DFT results

Crystal	Space group	System	Theory	Magnetization M [μB/atom]	measured
(10-10)-oriented FeRbCl3 surface	P63/mmc	12.2 Å slab	r²SCAN+rVV10	0.80	-
CoCu	P2/m	-	GGA-PBE	0.79	-
NiClI	R3m	sheet, 2 layers	LDA+U	0.66	-
C40 VSi$_2$(0001) slab	P6$_2$22	thickness t = 8.4 Å	GGA-PBEsol	0.21	-
Fe	-	(001) film, about 10 Å thick	DFT-LDA	2.52	-
tetragonal SrCaZrRuO$_6$	I$\bar{4}$	-	HSE	0.20	-
hcp Co	-	-	GGA-PBEsol	1.61	saturation moment per atom = 1.72 μB (extrapolated to 0 K)
Na2ReI3Br3	-	sheet	GGA-PBEsol	0.33	-
tetragonal SrFe$_2$As$_2$(100) slab	I4/mmm	thickness t = 7.9 Å	GGA-PBE	0.71	-
cubic RuCoNiAl(110) slab	F$\bar{4}$3m	thickness t = 8.1 Å	r²SCAN	0.77	-
CoAg	-	(11$\bar{2}$0)-oriented slab, t ≈ 8 Å, outermost Ag atoms replaced with Pd	GGA-PBE	0.93	-
TaW	-	(100) film, about 8 Å thick, with V for the outermost Ta	AM05	0.33	-